prereaction complex for the ligand exchange NbF5(g) + SiH2Cl2(g) → NbHF4(g) + SiHCl2F(g), total electron spin 0 by ωB97X-D3(BJ) → d(Si–F) for the bond formed by the reaction 2.81 angstrom, Mayer bond order for the silicon–fluorine bond established in the course of the reaction 0.04